{"formula": "Sc2IrGa6", "sg": "Cmmm, no. 65", "xc": "r2SCAN", "D(EF) [per eV per atom]": 0.31}
{"formula": "Y3ScP4", "sg": "Cmmm", "xc": "r2SCAN", "electric field gradient (EFG) Vzz at scandium nuclei [×10²¹ V/m²]": -0.09, "Sc quadrupolar asymmetry parameter ηQ": 0.08, "magnitude of e²qQ/h at the Sc site [MHz]": 0.505, "highest NQR transition frequency for Sc [MHz]": 0.108}